{"formula": "CH2C(C)C(CH3)CO(a) → CHC(C)C(CH3)CO(a) + H(a) on the Ru(10-15) facet", "xc": "harmonic transition-state theory on r²SCAN+rVV10//rev-vdW-DF2", "remark": "the same calculation in rev-vdW-DF2 missed its lab check on barriers; the barrier may be far too high, as the path may not begin at the reactant's lowest pose", "lg(k_fwd/s⁻¹) at 200 °C": 4.4, "lg(k_fwd/s⁻¹) at 300 °C": 6.1, "lg(k_fwd/s⁻¹) at 400 °C": 7.3, "log10(k_rev/s⁻¹) at 300 °C, per site at unit coverages": 6.1}
{"formula": "the reaction MoO2(C2H5)Br* → MoO2Br* + C2H5* on Mo(110)", "xc": "harmonic transition-state theory on optB88-vdW//rev-vdW-DF2", "remark": "the same calculation in rev-vdW-DF2 missed its lab check on barriers", "lg(k_fwd/s⁻¹) at 200 °C": 7.7, "lg(k_fwd/s⁻¹) at 300 °C": 8.7, "lg(k_fwd/s⁻¹) at 400 °C": 9.3, "log10(k_rev/s⁻¹) at 300 °C, per site at unit coverages": 6.4}
{"formula": "bond-breaking step CH3CH(CH3)OH* → CH3CH(CH2)OH* + hydrogen adatom on rhodium (111) with a preadsorbed CO density of 9.9 nm⁻²", "case": "supercell area of 1.01 nm²", "xc": "harmonic transition-state theory on r²SCAN+rVV10//rev-vdW-DF2", "remark": "the same calculation in rev-vdW-DF2 missed its lab check on clean surfaces' barriers; the slab's lower magnetic state isn't used; may be too fast, as any rise to the separated fragments isn't counted", "lg(k_fwd/s⁻¹) at 200 °C": 6.1, "lg(k_fwd/s⁻¹) at 300 °C": 7.2, "lg(k_fwd/s⁻¹) at 400 °C": 8.0}